HSE06 hybrid DFT gives trigonal Bi2Mg2Ca (#164) a computed least direct gap of 1.03 eV.
HSE06+D3 gives scheelite-type PbWO4 (I41/a) (remark: D3 may have made this false) a computed least direct gap of 4.54 eV. Experiment gives it a band gap of 3.9 eV (scheelite).